Simulation summary

Task: estimate the optB88-vdW//rev-vdW-DF2 result for the reaction Pt(CH3)2(cod)* → Pt(CH3)(cod)* + CH3* on Si-terminated PtSi(011) (axes b < a < c) (cod: 1,5-cyclooctadiene) (remark: the same calculation in rev-vdW-DF2 missed its lab check; it probably has a faster way to split; DFT didn't follow the whole path).
Answer: forward activation barrier from the adsorbed reactant 0.44 eV and transition-state level on the energy profile, with the gas-phase reactant as zero -1.69 eV

Task: estimate the RPBE//rev-vdW-DF2 result for CH3CH* → CH2CH* + H* on the Si-terminated Mo5Si3(110) surface.
Answer: forward activation barrier from the adsorbed reactant 1.11 eV